With RPBE//rev-vdW-DF2, we obtain for the reaction MoO2(acac)2* → MoO2(CH3C(O)CHC(CH2)O)(acac)* + H* on Mo(321) precovered with 7.8 O per nm² (1.67 nm² cell, acac: acetylacetonate) (remark: the clean surface was searched harder than the layer; it binds differently on the clean surface) a transition-state energy relative to that on the clean surface, both referenced to the gas phase of 3.80 eV.
With rev-vdW-DF2, we obtain for the reaction Si3H8* → SiH3SiH2* + SiH3* on Si-terminated PtSi(011) (axes b < a < c) precovered with 15.8 Si per nm² (1.58 nm² cell) (remark: this method missed its lab check on clean surfaces' barriers; the search may have missed a lower arrangement of the layer; the clean surface was searched harder than the layer) a transition-state energy relative to that on the clean surface, both referenced to the gas phase of 0.34 eV.
With optB88-vdW//rev-vdW-DF2, we obtain for the Langmuir–Hinshelwood step IrF₆* + Si* → IrF₅* + SiF* on the (211) surface of Ir precovered with 3.7 Si per nm² (periodic surface cell of 1.09 square nanometres) (remark: the same calculation in rev-vdW-DF2 missed its lab check on clean surfaces' barriers; only an estimate, as no saddle converged; the clean surface's value is doubtful; it binds differently on the clean surface) a transition-state energy relative to that on the clean surface, both referenced to the gas phase of 0.12 eV.
Calculations on the reaction RhCp(CO)2* → Rh(CO)2* + (Cp)* on Rh(111) precovered with 7.6 CO per nm² (periodic surface cell of 1.57 square nanometres) with rev-vdW-DF2 (remark: this method missed its lab check on clean surfaces' barriers; DFT didn't follow the whole path; the clean surface's value is doubtful; it binds differently on the clean surface) yield a transition-state energy relative to that on the clean surface, both referenced to the gas phase of 1.40 eV.
With optB88-vdW//rev-vdW-DF2, we obtain for the reaction HCOOH* → HCO* + OH* on Ru(0001) precovered with 1.3 dmbd per nm² (1.59 nm² cell, dmbd: 2,3-dimethylbutadiene) (remark: the same calculation in rev-vdW-DF2 missed its lab check on clean surfaces' barriers; the clean surface's cell may differ in width) a transition-state energy relative to that on the clean surface, both referenced to the gas phase of -0.07 eV.
Calculations on the reaction NiCp(NO)* → Ni(Cp)* + NO* on Ni-terminated δ-Ni2Si(100) (axes b < a < c) precovered with 13.4 Si per nm² (periodic surface cell of 1.05 square nanometres) with r2SCAN+rVV10//rev-vdW-DF2 (remark: the same calculation in rev-vdW-DF2 missed its lab check on clean surfaces' barriers; it binds differently on the clean surface) yield a transition-state energy relative to that on the clean surface, both referenced to the gas phase of 0.07 eV.
Calculations on the reaction Rh(CH2CHCH2)(CO)2* → Rh(CH2CHCH2)(CO)* + CO* on Si-terminated MnP-type RhSi(011) (axes b < a < c) precovered with 7.6 Cl per nm² (periodic surface cell of 1.58 square nanometres) with optB88-vdW//rev-vdW-DF2 (remark: the same calculation in rev-vdW-DF2 missed its lab check on clean surfaces' barriers; the layer rearranges into a higher form than its reference, and a lower one may exist; the clean surface's value is doubtful) yield a transition-state energy relative to that on the clean surface, both referenced to the gas phase of 1.37 eV.
Calculations on the reaction Si3H8* → SiH3SiH2* + SiH3* on Co/Si-terminated CoSi(100) precovered with 3.2 Me-amd per nm² (1.56 nm² cell, Me-amd: N,N'-dimethylacetamidinate) with RPBE//rev-vdW-DF2 (remark: the layer has a lower arrangement that the search missed; the barrier may be far too high, as the path may not begin at the reactant's lowest pose; the barrier may be too low, as DFT didn't follow the whole path; the clean surface's cell may differ in width) yield a transition-state energy relative to that on the clean surface, both referenced to the gas phase of 5.97 eV.
Calculations on AlH(CH₃)₂* dissociation to Al(CH₃)₂* and H* on the Al/Sc-terminated Al₃Sc(111) surface at a preadsorbed I coverage of 5.2 nm⁻² (periodic surface cell of 1.16 square nanometres) with optB88-vdW//rev-vdW-DF2 (remark: the same calculation in rev-vdW-DF2 missed its lab check on clean surfaces' barriers; it binds differently on the clean surface) yield a transition-state energy relative to that on the clean surface, both referenced to the gas phase of 0.45 eV.
Calculations on the reaction Ti(CH3)2Cp2* → Ti(cyclo[CCHCHCHCH])(CH3)2(Cp)* + H* on Si-terminated C54-TiSi2(111) precovered with 8.8 Cl per nm² (periodic surface cell of 1.82 square nanometres) with RPBE//rev-vdW-DF2 (remark: the barrier may be far too high, as the path may not begin at the reactant's lowest pose; the surface itself rearranges; counts from the reactant's rearranged layer; the top may be too high, as its layer is in a higher form than the reactant's; may include a further rebuilding of the surface; it binds differently on the clean surface) yield a transition-state energy relative to that on the clean surface, both referenced to the gas phase of 2.02 eV.
Calculations on the surface reaction Ta(CH₃)₃Cl₂(a) → Ta(CH₃)₂Cl₂(a) + CH₃(a) on Si-terminated TaSi₂(101̄2) with Cl preadsorbed at 7.9 atoms nm⁻² (periodic surface cell of 1.53 square nanometres) with optB88-vdW//rev-vdW-DF2 (remark: the same calculation in rev-vdW-DF2 missed its lab check on clean surfaces' barriers; the surface itself rearranges; counts from the reactant's rearranged layer; the top may be too high, as its layer is in a higher form than the reactant's; may include a further rebuilding of the surface; DFT didn't follow the whole path; it binds differently on the clean surface) yield a transition-state energy relative to that on the clean surface, both referenced to the gas phase of 1.11 eV.
With optB88-vdW//rev-vdW-DF2, we obtain for the reaction Ni(PF3)4* → Ni(PF3)3* + PF3* on Ni/Si-terminated NiSi(111) precovered with 5.2 Cl per nm² (1.54 nm² cell) (remark: the same calculation in rev-vdW-DF2 missed its lab check on clean surfaces' barriers; the barrier may be too high, as the path starts above the reactants' lowest state; the layer rearranges into a higher form than its reference, and a lower one may exist; the search may have missed a lower arrangement of the layer; the clean surface was searched harder than the layer) a transition-state energy relative to that on the clean surface, both referenced to the gas phase of 0.59 eV.
Calculations on the reaction Mo(CO)₆* → Mo(CO)₅* + CO* on Si-terminated tetragonal MoSi₂(112) precovered with 4.8 CH₃ per nm² (periodic surface cell of 1.65 square nanometres) with r2SCAN+rVV10//rev-vdW-DF2 (remark: the same calculation in rev-vdW-DF2 missed its lab check on clean surfaces' barriers; the surface itself rearranges; the layer rearranges into a higher form than its reference, and a lower one may exist; it binds differently on the clean surface) yield a transition-state energy relative to that on the clean surface, both referenced to the gas phase of 2.47 eV.
Calculations on the reaction Ru(acac)2(CO)2* → Ru(CH3C(O)CC(CH3)O)(acac)(CO)2* + H* on Al-terminated RuAl(100) precovered with 14.9 Al per nm² (1.61 nm² cell, acac: acetylacetonate) with rev-vdW-DF2 (remark: this method missed its lab check on clean surfaces' barriers; the layer is metastable; the clean surface was searched harder than the layer; it binds differently on the clean surface) yield a transition-state energy relative to that on the clean surface, both referenced to the gas phase of 3.30 eV.
Calculations on the reaction AlI* → Al* + I* on Al/Co-terminated CoAl(110) precovered with 6.6 O per nm² (0.91 nm² cell) with optB88-vdW//rev-vdW-DF2 (remark: the same calculation in rev-vdW-DF2 missed its lab check on clean surfaces' barriers; the clean surface's value is doubtful) yield a transition-state energy relative to that on the clean surface, both referenced to the gas phase of -0.29 eV.
With RPBE//rev-vdW-DF2, we obtain for the reaction SiH₃CH₃* → CH₃* + SiH₃* on Si-terminated NiSi₂(111) precovered with 5.2 CH₂CHCH₂ per nm² (periodic surface cell of 1.15 square nanometres) (remark: the layer has a lower arrangement that the search missed; the barrier may be too high, as the path starts above the reactants' lowest state; the layer rearranges into a higher form than its reference, and a lower one may exist; the search may have missed a lower arrangement of the layer; it binds differently on the clean surface) a transition-state energy relative to that on the clean surface, both referenced to the gas phase of 2.30 eV.